| Compound | System | Method | Remark | Result |
|---|---|---|---|---|
| a-InGaZnO4 obtained at a quenching rate of 3 K ps⁻¹ | O atom (bonded to 1 In, 1 Ga and 2 Zn; 2.85 Å from the defect) at an O vacancy (charge 0; the missing O was bonded to 1 In, 1 Ga and 2 Zn; nearest metals Zn at 1.7 Å, Ga at 1.8 Å, Zn at 2.3 Å, In at 2.4 Å and Zn at 2.9 Å) | LAK on r²SCAN geometries | such values missed their lab check; a learned potential made the glass | nuclear quadrupole coupling constant C_Q of ¹⁷O -1.50 MHz |
| amorphous In-Ga oxide (In:Ga = 1:1) | O atom (bonded to 3 In and 1 Ga; 3.80 Å from the defect) at interstitial H (charge +1; as a hydroxyl; nearest metals Ga at 2.4 Å, Ga at 2.5 Å, In at 2.5 Å, In at 2.6 Å and Ga at 3.1 Å) | DFT (r2SCAN) | such values missed their lab check; a learned potential made the glass | nuclear quadrupole coupling constant C_Q of ¹⁷O -1.27 MHz; η (EFG) 0.75 |